Computed values

Within r2SCAN+rVV10 with HSE06 band edges, a cubic ScAl$_3$(111) contact on HfO$_2$(011) (Pbca) (remark: this method failed a lab check: a barrier's change between two metals on one substrate) is found to have an n-SBH of 1.64 eV and a p-SBH of 4.37 eV. a film of YSi on AlN(000$\bar{1}$) was studied in r2SCAN with HSE06 band edges (remark: this method failed its lab check), where its n-SBH equals 2.68 eV and its p-SBH equals 2.93 eV. a film of Lu on Cd$_2$SeTe(110) was studied in r2SCAN with HSE06 band edges (remark: this method failed a lab check: a barrier's change between two contacts on one III–V crystal; this method failed a lab check: a barrier's change between two nitrides or other such compounds on Si or Ge), where its n-SBH equals -0.34 eV and its p-SBH equals 1.44 eV. Tl(0001)/polar orthorhombic hafnia-type HfO$_2$(100) was studied in r2SCAN+rVV10 with HSE06 band edges, where its n-SBH equals 1.46 eV. Within r2SCAN+rVV10 with HSE06 band edges, P-6m2 WN(0001) on R-3m LiCoO2(0001) (remark: this method failed a lab check: a barrier's change between two metals on one substrate) is found to have an n-SBH of 2.52 eV and a p-SBH of 1.73 eV. Within r2SCAN with HSE06 band edges, a film of Be$_5$Au on GaN(000$\bar{1}$) (remark: this method failed its lab check) is found to have an n-SBH of 1.84 eV and a p-SBH of 1.31 eV. monolayer Sb2Te3 on NiSi2(111) was studied in r2SCAN+rVV10 with HSE06 band edges (remark: this method failed a lab check: a barrier's change between two contacts, against spectra), where its n-SBH equals -0.158 eV and its p-SBH equals 0.892 eV. a rock-salt NbN(100) contact on orthorhombic Ba$_2$PdF$_6$(100) was studied in r2SCAN+rVV10 with HSE06 band edges (remark: this method failed a lab check: a barrier's change between two metals on one substrate), where its n-SBH equals 1.22 eV and its p-SBH equals 2.81 eV. Within r2SCAN with HSE06 band edges, a film of Ir on Si(100) is found to have an n-SBH of 0.62 eV and a p-SBH of 0.50 eV. In the lab, Ir on Si shows a Schottky barrier for electrons of 0.77 eV (300 K, n-type) and a Schottky barrier for holes of 0.25 eV ((001) face, laterally homogeneous, image-force corrected, I/V). Within r2SCAN+rVV10 with HSE06 band edges, a tetragonal SrNb$_4$O$_6$(001) contact on cubic CdS(100) (remark: this method failed a lab check: a barrier's change between two metals on one substrate) is found to have an n-SBH of -0.26 eV and a p-SBH of 2.37 eV. 1L-Sb$_2$Te$_3$/VSe$_2$ was studied in r2SCAN+rVV10 with HSE06 band edges (remark: this method failed a lab check: a barrier's change between two contacts, against spectra), where its n-SBH equals 0.424 eV and its p-SBH equals 0.31 eV. P4/mmm NbIr(110) on P213 FeSi(100) was studied in r2SCAN+rVV10 with HSE06 band edges (remark: this method failed a lab check: a barrier's change between two metals on one substrate), where its n-SBH equals 0.79 eV and its p-SBH equals 0.66 eV. Within r2SCAN+rVV10 with HSE06 band edges, a hexagonal SrAg$_5$(10$\bar{1}$0) contact on tetragonal ZnSnAs$_2$(101) (remark: this method failed a lab check: a barrier's change between two metals on one substrate) is found to have an n-SBH of 0.30 eV and a p-SBH of 0.34 eV. Pt(001)/BiOCl(001) was studied in r2SCAN+rVV10 with HSE06 band edges, where its n-SBH equals 0.34 eV. Within r2SCAN with HSE06 band edges, a film of YGa on Si(100) (remark: this method failed its lab check) is found to have an n-SBH of 0.18 eV and a p-SBH of 0.94 eV. a cubic RhSi(110) contact on tetragonal InGaAs$_2$(112) [zincblende (110)] was studied in r2SCAN+rVV10 with HSE06 band edges (remark: this method failed a lab check: a barrier's change between two metals on one substrate), where its n-SBH equals 0.07 eV and its p-SBH equals 0.49 eV. a film of La on GaP(110) was studied in r2SCAN with HSE06 band edges (remark: this method failed a lab check: a barrier's change between two contacts on one III–V crystal; this method failed a lab check: a barrier's change between two nitrides or other such compounds on Si or Ge), where its n-SBH equals 0.99 eV and its p-SBH equals 1.25 eV. Within r2SCAN+rVV10 with HSE06 band edges, an orthorhombic YSi(111) contact on monoclinic InGa$_3$N$_4$(010) [wurtzite (11-20)] (remark: this method failed a lab check: a barrier's change between two metals on one substrate) is found to have an n-SBH of 0.13 eV and a p-SBH of 2.05 eV. a hexagonal Nb$_5$N$_6$(0001) contact on trigonal Mg$_3$Sb$_2$(0001) was studied in r2SCAN+rVV10 with HSE06 band edges (remark: this method failed a lab check: a barrier's change between two metals on one substrate), where its n-SBH equals 0.03 eV and its p-SBH equals 0.49 eV. GdSi2 on Si(001), with segregated B was studied in r2SCAN with HSE06 band edges (remark: this method failed its lab check; 4f levels left out), where its n-SBH equals 0.47 eV and its p-SBH equals 0.65 eV. Within r2SCAN with HSE06 band edges, a film of Na on ZnO(0001) (remark: this method failed its lab check) is found to have an n-SBH of -0.71 eV and a p-SBH of 3.20 eV. Within r2SCAN+rVV10 with HSE06 band edges, 1L-HfS$_2$/NiTe$_2$ (remark: this method failed a lab check: a barrier's change between two contacts, against spectra) is found to have an n-SBH of 0.288 eV and a p-SBH of 1.765 eV. Within r2SCAN with HSE06 band edges, YSe on GaN(10-10) (remark: this method failed its lab check) is found to have an n-SBH of 0.99 eV and a p-SBH of 2.16 eV. Within r2SCAN with HSE06 band edges, a film of Ta$_3$Sn on H-terminated diamond(110) (remark: this method failed its lab check) is found to have an n-SBH of 4.86 eV and a p-SBH of 0.43 eV.